C2InV (space group R3m) / PET-OMat-S (machine-learned potential) / lowest optical phonon at the zone centre (negative if imaginary): 120.3 cm⁻¹
Al2As6Ga3In (space group P3m1), (11-20) biaxial strain, ε∥ = +1%, ε⊥ = 0 / r2SCAN / mean electron effective mass: 0.07 electron masses
C5Cr4Nb (space group R-3m) / MS2 / net magnetic moment: 0.69 μB per atom
tetragonal spinel Mn2O4Zn, uniaxial [001] strain of +1.2% / PBEsol (remark: not the ground state) / mean transverse strain: -0.331 %
Nb5S4 (space group I4/m) / r2SCAN / volume: 17.3 Å³ per atom
CdCu2O4Sn (space group P-3m1) / LDA / net magnetic moment: 0.06 μB per atom
GePd2Si (space group P21) / r2SCAN (remark: doubtful: it relaxed to a cell whose proportions differ from the given one's by over 8%) / calculated band gap: 0.00 eV
CMoTi (space group P3m1), uniaxial [0001] strain of +1% / PBEsol / mean transverse strain: -0.201 %
Cl2Fe (space group Fm-3m) / PBEsol (remark: not the ground state) / mean Fermi velocity: 0.479 10⁵ m/s / spin polarisation near the Fermi level: -100 % / largest spin moment on one atom: 3.417 μB [experiment: Cl2Fe (R-3m): ordered moment 4.2 μB (for Fe, 4.2 K)]
MgNaO4V (space group Cmcm), uniaxial [001] strain of +2% / PET-OMAD-S (machine-learned potential) / energy relative to the unstrained cell: 2.035 meV/atom / uniaxial stress, positive in tension: 2.671 GPa
CoFePd2 (space group Cmmm) / PET-OMat-S (machine-learned potential) (remark: without LO-TO splitting) / highest zone-center phonon frequency: 253 cm⁻¹
CGe (space group R-3m) / LDA / calculated band gap: 0.44 eV
CdCl2 (space group R-3m), -1.5% biaxial strain in the (0001) plane / r²SCAN+D3(BJ) / lowest optical phonon at the zone centre (negative if imaginary): 137.1 cm⁻¹
TiSe2, sheet, on the lattice of TiS2 / PBE / work function: 5.22 eV
NTi (space group Fm-3m), in the ZrN lattice / r2SCAN (remark: without LO-TO splitting) / highest zone-center phonon frequency: 255 cm⁻¹
Ni6Si6Zr (space group P6/mmm), uniaxial [0001] strain of +1.5% / PBEsol / density of states within about 0.4 eV of the Fermi level: 0.589 states/eV per atom / energy relative to the unstrained cell: 3.411 meV/atom / uniaxial stress, positive in tension: 5.750 GPa